Task: estimate the r²SCAN ΔSCF on r²SCAN+rVV10 geometries result for an F atom (bonded to Si of the surface; one of 3 alike) of reacted NF3 (split into N (on Ni and Si) and 3 × F (on Si)) on bare NiSi(010), in the setting Pnma, whose b is the shortest axis (coverage 0.89 per nm²) (remark: its lab check passed, but had no case like this; the thin slab distorts; the surface is metastable, as it has a lower form; other products may be lower).
Answer: F 1s core-level binding energy relative to E_F (calibrated against one experimental peak) 684.99 eV

Task: estimate the r²SCAN ΔSCF on r²SCAN+rVV10 geometries result for an F atom (bonded to B; accepting an H bond from O; one of 3 alike) of intact adsorbed BF3 on TiN(111), with a full layer of O in the places of the next N, and H on one O in three (coverage 1.08 per nm²) (remark: its lab check passed, but had no case like this; an idealized termination).
Answer: F 1s core-level binding energy relative to E_F (calibrated against one experimental peak) 686.23 eV

Q: What does PBEsol ΔSCF on r²SCAN+rVV10 geometries give for an F atom (bonded to Hf of the surface) of reacted ClF3 (split into ClF2 (on Hf) and F (on Hf)) on hydroxylated (-111) face of monoclinic-phase HfO2 bearing 2.3 terminal and 2.3 bridging OH groups per square nanometer (coverage 0.76 per nm²) (remark: its lab check passed, but had no case like this; other products may be lower)?
A: The E_B(F 1s) (adsorbate-free surface E_vac = 0, calibrated to one experimental line) is 689.01 eV.

Task: estimate the r²SCAN ΔSCF on r²SCAN+rVV10 geometries result for an F atom (bonded to C; one of 8 alike) of gaseous octafluorocyclobutane (C4F8) (isolated molecule).
Answer: F 1s CEBE (vs. vacuum, calibrated to one measured line) 694.72 eV, ΔBE(F 1s) vs. F bonded to H in HF(g) 0.41 eV, initial-state component of the F 1s binding energy shift with respect to F bound to H in gaseous HF 2.00 eV and final-state effect on the F 1s core-electron binding energy shift from F bonded to H in gaseous HF -1.59 eV

Task: estimate the HSE06 ΔSCF on r²SCAN+rVV10 geometries result for an F atom (in HF, which has no bond to the surface; bonded to H; accepting an H bond from O, donating an H bond to O) of reacted F2 (split into F (on Si) and HF (with H from the slab, with no bond to the surface)) on 4H-SiC(0001), with one OH on each top Si atom (coverage 1.02 per nm²) (remark: an idealized termination; other products may be lower).
Answer: E_B(F 1s) (adsorbate-free surface E_vac = 0, calibrated to one experimental line) 690.55 eV

Q: What does PBEsol ΔSCF on r²SCAN+rVV10 geometries give for an F atom (in F5Mo; bonded to Mo; F-Mo 1.88 Å; one of 4 alike) of reacted MoF6 (split into F5Mo (on N) and F (on Si)) on non-crystalline Si3N4 functionalized with NH2 at 4.3 groups/nm² and NH at 4.3 groups/nm² (coverage 0.86 per nm²) (remark: its lab check passed, but had no case like this; one small patch, and a learned potential made the glass; the surface is metastable, as it has a lower form; other products may be lower)?
A: The E_B(F 1s) (adsorbate-free surface E_vac = 0, calibrated to one experimental line) is 688.79 eV.

Q: What does r²SCAN ΔSCF on r²SCAN+rVV10 geometries give for an F atom (in a molecule with no bond to the surface; bonded to Cl; F-Cl 1.67 Å) of intact adsorbed ClF3 on O(2×2)/Ru(0001) surface with hcp-site O at 1/4 ML coverage (coverage 0.99 per nm²) (remark: its lab check passed, but had no case like this; partly dissociated, with a bond stretched by over 18%; at best metastable, as a reacted form is lower; a charge-transfer final state, so the main line may lie higher)?
A: The F 1s core-level binding energy relative to E_F (calibrated against one experimental peak) is 683.61 eV.

Task: estimate the r²SCAN ΔSCF on r²SCAN+rVV10 geometries result for an F atom (bonded to Mo) of intact adsorbed MoF6 on TiSi2(001) (Strukturbericht C54, clean surface) (coverage 0.64 per nm²) (remark: its lab check passed, but had no case like this; the thin slab distorts; the surface is metastable, as it has a lower form; partly dissociated, with a bond stretched by over 18%; at best metastable, as a reacted form is lower; a bond of the surface opens).
Answer: F 1s core-level binding energy relative to E_F (calibrated against one experimental peak) 683.50 eV

Task: estimate the PBEsol ΔSCF on r²SCAN+rVV10 geometries result for an F atom (bonded to Mo, and to Mo of the surface) of intact adsorbed MoF6 on Mo(110), with half a layer of O in threefold hollows (2×1) (coverage 0.89 per nm²) (remark: its lab check passed, but had no case like this; partly dissociated, with a bond stretched by over 18%; at best metastable, as a reacted form is lower; a bond of the surface opens).
Answer: F 1s core-level binding energy relative to E_F (calibrated against one experimental peak) 684.73 eV

Task: estimate the r²SCAN ΔSCF on r²SCAN+rVV10 geometries result for an F atom (bonded to C; one of 2 alike) of intact adsorbed CF2 on bare CoSi2(111), ending in a Si-Co-Si trilayer (coverage 0.91 per nm²) (remark: its lab check passed, but had no case like this; at best metastable, as a reacted form is lower).
Answer: F 1s core-level binding energy relative to E_F (calibrated against one experimental peak) 685.59 eV

Q: What does r²SCAN ΔSCF on r²SCAN+rVV10 geometries give for an F atom (bonded to Ge of the surface; one of 3 alike) of reacted ClF3 (split into Cl (on Ge) and 3 × F (on Ge)) on bare Ge(100), with buckled dimers (p(2×2)) (coverage 0.78 per nm²) (remark: other products may be lower)?
A: The E_B(F 1s) (adsorbate-free surface E_vac = 0, calibrated to one experimental line) is 688.79 eV.

Q: What does r²SCAN ΔSCF on r²SCAN+rVV10 geometries give for a surface F atom (bonded to Ti; level with the surface's top heavy atom; one of 6 alike) of fluorinated anatase TiO2(101), with 5.2 terminal F and 5.2 bridging F per nm² (remark: its lab check passed, but had no case like this)?
A: The F 1s CEBE (vs. vacuum, calibrated to one measured line) is 691.17 eV.